First-principles data

- SnSiS2Se2 (Pm), nanosheet, 1-layer: optB88-vdW (remark: doubtful) VBM depth below vacuum 5.91 eV
- Ge5Sn7 (Pmm2), As_Ge (site 4 of 5), 20% As substitution: PBEsol cell parameter a 4.362 angstrom, cell length b 4.542 angstrom, cell length c 18.08 angstrom, average distance from the dopant site to its 4 nearest neighbors 2.601 angstrom, ΔV/V (per-atom volumes) 0.837 %
- TiMo5Co4Si6 (Amm2): r2SCAN V/N 12.9 Å3/atom
- Ga2Al3P2As3 (Cm): PBEsol minimum optical phonon frequency ω_min at the Γ point (imaginary modes negative) 82.76 cm⁻¹